First-principles data

Crystal & Case & Functional & Remark & Zn 2p XPS BE shift variability between sites where the probed atom is Zn (1 SD, n = 7) [eV] \\
\hline
a-GaZnO (Ga:Zn = 5:1) & metal atom (of those within 4 Å) whose 1s level changes most at an O vacancy (charge +2) & HSE06 ΔSCF on r2SCAN geometries & not checked against measurements; a learned potential made the glass; most sites include a lasting rearrangement of the glass & 0.46 \\